DFT results

compound; space group; method; result
LiMnPO4; Pnma; r2SCAN+U; "hole mass (along a) 3.6 m_e; hole mass (along b) 5.7 m_e"
Rb2BaPb2S4; C2/m; r2SCAN+rVV10; "hole mass (along b) 0.71 m_e; hole mass (at 10° from a) 1.1 m_e; hole mass (at 10° from the normal to the ab plane) 5.6 m_e"